Zn₂GeSiAs₄ (space group I4̄2m, no. 121) / r²SCAN shifted to the HSE06 gap / calculated onset above band gap 0.17 eV / onset of direct absorption at 10 per μm 1.61 eV / direct absorption at 589 nm 13 per μm / efficiency of an ideal solar cell 0.5 μm thick by direct absorption 10.7 %
Sc2RhZn (space group Pmma) / r²SCAN / mean Bader charge (Sc) 1.52 e / mean Bader charge (Rh) -1.81 e / mean Bader charge (Zn) -1.22 e
AlCo₂B₂ (space group P4/mbm, no. 127) / r²SCAN / largest spin moment within a sphere 0.63 μB / best other order less best altermagnet -0.4 meV per magnetic atom
EuP5O14 (space group P21/c) / r²SCAN / mean Bader charge (Eu) 2.36 e / mean Bader charge (P) 3.88 e / mean Bader charge (O) -1.56 e
UNa₂F₆ (space group P3̄, no. 147) / r²SCAN+U / elastic constant (C15) -1.8 GPa
Ir₄Rh₃Cr₂ (space group C2/m, no. 12) / r²SCAN / shear modulus 175 GPa / Young's modulus 435 GPa / Poisson ratio 0.24 / density 15.9 g/cm³ / hydrostatic bulk modulus 280 GPa / universal anisotropy index 0.34
CaPbSn2S4 (space group P2/m) / r²SCAN+rVV10 / electron density of states mass 0.20 m_e / effective density of conduction states at 300 K 2.2e+18 per cm³ / distance to the next conduction band 0.25 eV / hole mass 0.087 m_e / hole density of states mass 0.084 m_e / effective density of valence states at 300 K 6.1e+17 per cm³
Li₄Ni₃SbP₄O₁₆ (space group Pm, no. 6) / r²SCAN+U / Curie temperature 14 K / mean field temperature 25 K / Curie Weiss temperature -22 K / magnon bandwidth 8.3 meV / spin wave stiffness 76 meV Å² / exchange stiffness 0.10 pJ/m
Zn₃IrNi₄ (space group Pmma, no. 51) / r²SCAN / states at Fermi level with spin-orbit coupling 0.75 per eV per atom / cohesive energy with spin-orbit coupling 3.79 eV/atom
SnGa₃V₁₂ (space group Pmmm, no. 47) / r²SCAN / states at the Fermi level per eV per atom of its element (V 3d) 1.10 / states at the Fermi level per eV per atom of its element (Ga 4s) 0.018 / states at the Fermi level per eV per atom of its element (Ga 4p) 0.24 / states at the Fermi level per eV per atom of its element (Sn 5s) 0.015 / states at the Fermi level per eV per atom of its element (Sn 5p) 0.19
Sn₂MnF₆ (space group C2/c, no. 15) / r²SCAN+U / sizes of spin moments (with spin-orbit coupling, Mn) 4.19 μB / net spin moment (with spin-orbit coupling) 5.00 μB per formula unit
C₄H₁₄CuK₂N₆O₈ (space group P2₁/c, no. 14) / r²SCAN+rVV10 / magnetisation 0.035 T
HfB (space group Cmcm) / r²SCAN / states at the Fermi level 0.39 per eV per atom
IrTi₆C₄ (space group Cmcm, no. 63) / r²SCAN / states at the Fermi level per eV per atom of its element (Ti 3d) 0.35 / states at the Fermi level per eV per atom of its element (Ir 5d) 0.17 / states at the Fermi level per eV per atom of its element (C 2p) 0.062
CoPt3 (space group Pmm2) / r²SCAN / interband ε2 (0.5 eV) 128 / interband ε2 (0.75 eV) 76 / interband ε2 (1 eV) 55 / interband ε2 (1.25 eV) 41 / interband ε2 (1.5 eV) 34 / interband ε2 (2 eV) 24
C5H22B11NSn (space group P-1) / r²SCAN+rVV10 / hole mass (at 24° from a) 15 m_e / hole mass (at 11° from [11−1]) 29 m_e / hole mass (at 20° from [1−1−1]) 38 m_e
PuY₂Cs₃Te₆ (space group C2/m, no. 12) / HSE06 / calculated band gap 1.73 eV
Al₄Au₃Sr (space group P4/mmm, no. 123) / r²SCAN (remark: metallic, and in good metals electrons carry most of the heat) / bulk over shear modulus 2.46 / longitudinal sound speed 4.14 km/s / transverse sound speed 2.13 km/s / mean sound speed 2.38 km/s / Debye temperature 261 K / minimum lattice thermal conductivity 0.63 W/(m K)
Y₂CaSb₂ (space group P4/mbm, no. 127) / r²SCAN+rVV10 (remark: metallic, and in good metals electrons carry most of the heat) / bulk over shear modulus 1.47 / longitudinal sound speed 4.67 km/s / transverse sound speed 2.79 km/s / mean sound speed 3.08 km/s / Debye temperature 301 K / minimum lattice thermal conductivity 0.61 W/(m K)
ZnCu₂Pt₃ (space group P3̄m1, no. 164) / r²SCAN / electrons per atom (filled shells, Pt 5d) 9.3 / band centre from the Fermi level (filled shells, Pt 5d) -2.95 eV / electrons per atom (filled shells, Cu 3d) 9.7 / band centre from the Fermi level (filled shells, Cu 3d) -2.28 eV / electrons per atom (filled shells, Zn 3d) 10 / band centre from the Fermi level (filled shells, Zn 3d) -7.04 eV
TiNiY₂O₆ (space group P2₁/c, no. 14) / r²SCAN+U / calculated band gap 3.38 eV
Sr2MgAl (space group Fm-3m) / r²SCAN / interband ε2 (0.5 eV) 43 / interband ε2 (0.75 eV) 28 / interband ε2 (1 eV) 13 / interband ε2 (1.25 eV) 13 / interband ε2 (1.5 eV) 17 / interband ε2 (2 eV) 19
RuFeCaSi₂ (space group I4̄m2, no. 119) / r²SCAN / plasma frequency 3.82 eV / rms Fermi velocity 4.86 ×10⁵ m/s / resistivity times mean free path 17.2 ×10⁻¹⁶ Ω m² / lowest plasma frequency 3.59 eV / highest plasma frequency 3.93 eV / resistivity times mean free path along best axis 15.1 ×10⁻¹⁶ Ω m²
AcTlF₄ (space group I4₁/amd, no. 141) / r²SCAN / mean Bader basin volume (Tl) 28.7 Å³ / mean Bader basin volume (Ac) 21.9 Å³ / mean Bader basin volume (F) 15.9 Å³